Computed values

When a V_O + NH complex near the a-HfO2/a-InGaZn4O7 interface (at a depth of 0.6 Å in amorphous InGaZn4O7 from interface 1) is calculated with TASK (remark: one site in one model; the glass itself may hold the carrier; the passivant doesn't stay bonded at the defect; includes a wider rearrangement of the stack; an unsure charge correction; its depth differs with its charge; the same calculation in HSE06 missed its lab check), the +6/0 CTL referenced to the VBM of amorphous InGaZn4O7 is 0.81 eV.
We ran HISS on N_O defect near the interface between amorphous Al2O3 and the amorphous InGaZn4O7 beneath it (mixed Al/Zn coordination (2 Al, 2 Zn), 0.0 Å inside a-Al2O3 from interface 1) (remark: one site in one model; a metastable level in HSE06; not converged with the cell's size; the same calculation in HSE06 missed its lab check) and found that its +1/0 CTL referenced to the VBM of amorphous InGaZn4O7 is 2.10 eV.